Simulation summary

crystal  case  method  remark  ¹⁷O quadrupolar coupling constant C_Q [MHz]  asymmetry ηQ of the quadrupole coupling tensor
non-crystalline InGaZnO₄  O atom (bonded to 2 Ga and 1 Zn; 2.97 Å from the defect) at interstitial H (charge -1; as H on metal; nearest metals Zn at 1.7 Å, Ga at 1.7 Å, Ga at 3.1 Å, In at 3.4 Å and In at 3.4 Å)  r2SCAN meta-GGA  such values missed their lab check; a learned potential made the glass; usually not the lowest form at this charge; includes a lasting rearrangement of the glass  3.53  0.85